DFT results

Formula, System, Functional, Remark, ¹⁷O quadrupole coupling C_Q (eQV_zz/h) [MHz], EFG asymmetry parameter η
low-density non-crystalline InGaZnO₄ (mass density 4.75 g/cm³), "O atom (neighbours Ga at 1.92 Å (which has 3 O), Zn at 2.03 Å (4 O), In at 2.23 Å (5 O), In at 2.33 Å (5 O); 2.68 Å from the defect) at interstitial H (charge -1; as H on metal; nearest metals Ga at 1.6 Å, In at 2.2 Å, Zn at 3.5 Å, Zn at 3.8 Å and In at 4.0 Å)", r²SCAN, such values missed their lab check; a learned potential made the glass; usually not the lowest form at this charge, -3.18, 0.65